Computed values

[binary-encounter-Bethe (BEB) theory on G0W0 levels//ωB97X-D3(BJ)] gaseous SeCl(NEt2), name: chloro(diethylamido)selenium (remark: this method missed its lab check): peak total electron-impact ionisation cross-section = 22.0 Å²
[binary-encounter-Bethe (BEB) theory on G0W0 levels//ωB97X-D3(BJ)] gaseous SnH(OMe)2, name: hydridodimethoxotin (remark: this method missed its lab check): peak total electron-impact ionisation cross-section = 14.2 Å²
[binary-encounter-Bethe (BEB) theory on G0W0 levels//ωB97X-D3(BJ)] gaseous HfMeF2, name: difluoro(methyl)hafnium (remark: not checked against measurements): peak total electron-impact ionisation cross-section = 10.1 Å², electron energy E_max at peak ionization cross section = 84 eV
[binary-encounter-Bethe (BEB) theory on G0W0 levels//ωB97X-D3(BJ)] gaseous SiMe(OMe)3, name: trimethoxy(methyl)silane (remark: this method missed its lab check): peak total electron-impact ionisation cross-section = 20.2 Å²
[binary-encounter-Bethe (BEB) theory on G0W0 levels//ωB97X-D3(BJ)] gaseous NiHCl, name: chlorohydridonickel (remark: not checked against measurements): peak total electron-impact ionisation cross-section = 7.10 Å², electron energy E_max at peak ionization cross section = 83 eV
[binary-encounter-Bethe (BEB) theory on G0W0 levels//ωB97X-D3(BJ)] gaseous HfEt(NMe2)3, name: tris(dimethylamido)(ethyl)hafnium (remark: not checked against measurements): peak total electron-impact ionisation cross-section = 38.2 Å², electron energy E_max at peak ionization cross section = 71 eV
[binary-encounter-Bethe (BEB) theory on G0W0 levels//ωB97X-D3(BJ)] gaseous TaCl3(OMe), name: trichloro(methoxo)tantalum (remark: not checked against measurements): peak total electron-impact ionisation cross-section = 19.7 Å², electron energy E_max at peak ionization cross section = 72 eV
[binary-encounter-Bethe (BEB) theory on Hartree-Fock orbitals with an ωB97M-V threshold] gaseous GeMe3(NHMe), name: trimethyl(methylamino)germane (remark: this method missed its lab check): peak total electron-impact ionisation cross-section = 17.5 Å²
[binary-encounter-Bethe (BEB) theory on Hartree-Fock orbitals with an ωB97M-V threshold] gaseous Ga(OH), name: hydroxogallium (remark: this method missed its lab check): peak total electron-impact ionisation cross-section = 4.91 Å²
[binary-encounter-Bethe (BEB) theory on G0W0 levels//ωB97X-D3(BJ)] gaseous CrO2Br, name: bromodioxochromium (remark: not checked against measurements): peak total electron-impact ionisation cross-section = 10.0 Å², electron energy E_max at peak ionization cross section = 84 eV
[binary-encounter-Bethe (BEB) theory on Hartree-Fock orbitals with an ωB97M-V threshold] gaseous GaH(NH2), name: amidohydridogallium (remark: this method missed its lab check): peak total electron-impact ionisation cross-section = 6.20 Å²
[binary-encounter-Bethe (BEB) theory on G0W0 levels//ωB97X-D3(BJ)] gaseous MgF, name: magnesium monofluoride (remark: this method missed its lab check): peak total electron-impact ionisation cross-section = 4.22 Å²
[binary-encounter-Bethe (BEB) theory on G0W0 levels//ωB97X-D3(BJ)] gaseous Pt(CO)3(py), name: tricarbonyl(pyridine)platinum (remark: not checked against measurements): peak total electron-impact ionisation cross-section = 29.7 Å², electron energy E_max at peak ionization cross section = 80 eV
[binary-encounter-Bethe (BEB) theory on G0W0 levels//ωB97X-D3(BJ)] gaseous Hf(OtBu)2, name: bis(tert-butoxo)hafnium (remark: not checked against measurements): peak total electron-impact ionisation cross-section = 32.6 Å², electron energy E_max at peak ionization cross section = 72 eV
[binary-encounter-Bethe (BEB) theory on G0W0 levels//ωB97X-D3(BJ)] gaseous InHI, name: hydridoiodoindium (remark: this method missed its lab check): peak total electron-impact ionisation cross-section = 10.9 Å²
[binary-encounter-Bethe (BEB) theory on Hartree-Fock orbitals with an ωB97M-V threshold] gaseous LaCp2Br, name: bromobis(cyclopentadienyl)lanthanum (remark: not checked against measurements): peak total electron-impact ionisation cross-section = 30.2 Å², electron energy E_max at peak ionization cross section = 70 eV